DFT results

RhMn2NiSe8 in C2/m by r²SCAN+rVV10 (remark: not the ground state) => bulk elastic modulus 48 GPa
Mn2Bi3 in R-3c by DFT (PBEsol) => bulk elastic modulus 47 GPa
TiNb2Ni3Cu3Al3 in Imm2 by MACE-MPA-0 (machine-learned potential) => bulk elastic modulus 166 GPa
strontium nitride hydride in P-3m1 by PET-OMAD-S (machine-learned potential) => bulk elastic modulus 38 GPa
InAl5N3As3 in Cm by SevenNet-0 (machine-learned potential) => bulk elastic modulus 87 GPa
BaSr5Pd4Cd4 in C2 by PET-OMat-S (machine-learned potential) => bulk elastic modulus 33 GPa
AgCo4MnTe2Se6 in R3m by MACE-MPA-0 (machine-learned potential) => bulk elastic modulus 80 GPa
ScIrCoGa in F-43m by PET-OMat-S (machine-learned potential) => bulk elastic modulus 170 GPa
V3PtRh4 in Amm2 by MACE-MPA-0 (machine-learned potential) => bulk elastic modulus 220 GPa
Li2BaO2 in P-3m1 by DFT (PBEsol) => bulk elastic modulus 70 GPa
Y2PTe in R3m by hybrid DFT (HSE06) => bulk elastic modulus 77 GPa
Y2Mn2Ga2B in C2/m by DFT (PBEsol) => bulk elastic modulus 119 GPa
Ba3In4Ge2 in C2/m by PET-OMat-S (machine-learned potential) => bulk elastic modulus 29 GPa
Ta3Nb2Mo in Cmmm by PET-OMAD-S (machine-learned potential) => bulk elastic modulus 174 GPa
CdAlInO4 in Imma by DFT (PBEsol) => bulk elastic modulus 156 GPa
V10CuAu in C2/m by DFT (r2SCAN) => bulk elastic modulus 193 GPa
MnFeGe in Pnma by MACE-MPA-0 (machine-learned potential) => bulk elastic modulus 134 GPa
Cu2HgGeS2Te2 in Fmm2 by DFT (r2SCAN) => bulk elastic modulus 58 GPa
Fe2Rh3Au3Al4 in I4/mmm by MACE-MPA-0 (machine-learned potential) (remark: doubtful: it relaxed to a cell whose proportions differ from the given one's by over 8%) => bulk elastic modulus 164 GPa
Na2ScSbSeS3 in Pm by DFT (PBEsol) => bulk elastic modulus 48 GPa
WCoPt2 in I4/mmm by DFT (PBEsol) => bulk elastic modulus 306 GPa
Y2Pd2Al in P4/mbm by SevenNet-0 (machine-learned potential) => bulk elastic modulus 86 GPa
Fe3Al4 in C2/m by PET-OMat-S (machine-learned potential) => bulk elastic modulus 127 GPa
Nb5MoN6 in P-31m by PET-MAD-S 1.6 (machine-learned potential) => bulk elastic modulus 289 GPa
Hf3Zr2MnGaSb2 in Amm2 by PET-OMat-S (machine-learned potential) => bulk elastic modulus 103 GPa
Sc4NiCu3 in P4/mmm by PET-OMat-S (machine-learned potential) => bulk elastic modulus 91 GPa
Ta3Nb3Ga2N2 in Cm by DFT (PBEsol) => bulk elastic modulus 231 GPa
BeCd4Se5 in I-4 by PET-OMAD-S+D3(BJ) (machine-learned potential) => bulk elastic modulus 60 GPa
TiTa5Pt2 in P-4m2 by DFT (r2SCAN) => bulk elastic modulus 231 GPa
Pd7AlGe2 in I4/mmm by DFT (PBEsol) => bulk elastic modulus 175 GPa
Hf3Ta3Ir10 in P2/m by SevenNet-0 (machine-learned potential) => bulk elastic modulus 270 GPa
TiPtS3Te in Cm by r²SCAN+D3(BJ) => bulk elastic modulus 40 GPa